Computed values

According to PBEsol on HSE06 geometries, F on O's site next to a vacancy of Al in alpha-Al2O3 (space group R-3c) (charge -1, spin 1/2, about C1 symmetry, nucleus: Al with 6 O at 1.82 to 2.01 Å, 1.87 Å from the atom with the most spin) has a quadrupole coupling constant C_Q(²⁷Al) of -2.06 MHz and a Voronoi spin population of the atom of -0.003 electrons.

According to PBEsol on HSE06 geometries, a carbon-on-aluminum substitution in wurtzite aluminum nitride (charge -2, spin 1/2, about Cs symmetry, nucleus: Al with 4 N at 1.88 to 1.95 Å, 3.15 Å from the atom with the most spin, mean of 2 alike) (remark: this charge is never the stable one) has a quadrupole coupling constant C_Q(²⁷Al) of -3.69 MHz and a Voronoi spin population of the atom of 0.015 electrons.